Calculated properties

Within r2SCAN-D4//ωB97X-D3(BJ), the reactant complex of the gas-phase addition Mo((CH3)3CN)2Cl2 + BH3 → MoH(BH2NC(CH3)3)((CH3)3CN)Cl2 (singlet state) (remark: not checked against measurements) is found to have an enthalpy at 298 K relative to the separated reactants of -77.9 kJ/mol.

the product complex of the gas-phase protolysis TaCp(CO)4 + HCl → TaCl(CO)4 + CpH (singlet state) was studied in r2SCAN-D4//ωB97X-D3(BJ) (remark: not checked against measurements), where its enthalpy at 298 K relative to the separated reactants equals 26.7 kJ/mol.

the post-reactive complex for RuOF4 + AlH(CH3)2 → RuH(O)F3 + Al(CH3)2F (ligand exchange, gas phase) (singlet state) was studied in r2SCAN-D4//ωB97X-D3(BJ) (remark: not checked against measurements), where its enthalpy at 298 K relative to the separated reactants equals -330.3 kJ/mol.

Within PW6B95-D3(BJ)//ωB97X-D3(BJ), the product complex of the gas-phase ligand exchange Ti(CH3)2Cp2 + BH3 → TiH(CH3)Cp2 + BH2CH3 (singlet) (remark: not checked against measurements) is found to have an enthalpy at 298 K relative to the separated reactants of -187.7 kJ/mol.

the reactant complex (RC) of the protolysis MoBr4(g) + N2H4(g) → Mo(NH2NH)Br3(g) + HBr(g) (spin multiplicity 3) was studied in PBE0-D3(BJ)//ωB97X-D3(BJ) (remark: not checked against measurements), where its enthalpy at 298 K relative to the separated reactants equals -113.2 kJ/mol.

Within r2SCAN-D4//ωB97X-D3(BJ), the gas-phase complex formed between NbF5 and CH3C(O)OH before protolysis releases HF and leaves Nb(CH3C(O)O)F4 (singlet state) (remark: not checked against measurements) is found to have an enthalpy at 298 K relative to the separated reactants of -108.7 kJ/mol.

the post-reactive complex for IrF6 + Ga(CH3)3 → Ir(CH3)F5 + Ga(CH3)2F (ligand exchange, gas phase) (S = 3/2) was studied in ωB97M-V//ωB97X-D3(BJ) (remark: not checked against measurements; strong spin-orbit coupling is left out), where its enthalpy at 298 K relative to the separated reactants equals -355.7 kJ/mol.

the reactant complex of the gas-phase abstraction IrH(PF3)4 + CH3 → Ir(PF3)4 + CH4 (doublet) was studied in r2SCAN-D4//ωB97X-D3(BJ) (remark: not checked against measurements; strong spin-orbit coupling is left out), where its enthalpy at 298 K relative to the separated reactants equals -3.9 kJ/mol.

the product complex of the gas-phase reaction Mo(N(CH3)2)4 + Si(OH)(NH2)3 → Mo(OSi(NH2)3)(N(CH3)2)3 + HN(CH3)2 (singlet; second reactant: a molecular model of a silanol on nitride; surface modeled: silicon nitride) was studied in r2SCAN-D4//ωB97X-D3(BJ) (remark: not checked against measurements; spin-contaminated), where its enthalpy at 298 K relative to the separated reactants equals -70.9 kJ/mol.

Within PBE0-D3(BJ)//ωB97X-D3(BJ), the reactant complex (RC) of the protolysis Ta(OH)3I2(g) + H2O(g) → Ta(OH)4I(g) + HI(g) (singlet state) (remark: not checked against measurements) is found to have an enthalpy at 298 K relative to the separated reactants of -58.9 kJ/mol.

the post-reactive complex for InF3 + BBr3 → InBrF2 + BBr2F (ligand exchange, gas phase) (singlet state) was studied in ωB97M-V//ωB97X-D3(BJ) (remark: not checked against measurements), where its enthalpy at 298 K relative to the separated reactants equals -231.6 kJ/mol.

Within r2SCAN-D4//ωB97X-D3(BJ), the reactant complex (RC) of the protolysis TaBr4F(g) + HF(g) → TaBr3F2(g) + HBr(g) (singlet state) (remark: not checked against measurements) is found to have an enthalpy at 298 K relative to the separated reactants of -30.0 kJ/mol.

the reactant complex of the gas-phase addition MoO2(acac)2 + CH3OH → MoO(CH3O)(acac)2(OH) (singlet; acac: acetylacetonate) was studied in r2SCAN-D4//ωB97X-D3(BJ) (remark: not checked against measurements), where its enthalpy at 298 K relative to the separated reactants equals -34.8 kJ/mol.

Within PW6B95-D3(BJ)//ωB97X-D3(BJ), an intermediate species in the vapor-phase ligand exchange of ScBr3 with In(CH3)3 producing Sc(CH3)Br2 and In(CH3)2Br (S = 0, new bonds formed and old bonds not yet broken) (remark: not checked against measurements) is found to have an enthalpy at 298 K relative to the separated reactants of -133.2 kJ/mol.

the product complex of the gas-phase ligand exchange Ti(N(CH3)2)2Cl2 + Zn(C2H5)2 → Ti(N(CH3)2)2(C2H5)Cl + Zn(C2H5)Cl (singlet state) was studied in PW6B95-D3(BJ)//ωB97X-D3(BJ) (remark: not checked against measurements), where its enthalpy at 298 K relative to the separated reactants equals -56.4 kJ/mol.

Within ωB97M-V//ωB97X-D3(BJ), the reactant complex of the gas-phase abstraction Hf(N(CH3)2)3Cp + H → Hf(CH3NCH2)(N(CH3)2)2Cp + H2 (S = 1/2) (remark: not checked against measurements) is found to have an enthalpy at 298 K relative to the separated reactants of -33.3 kJ/mol.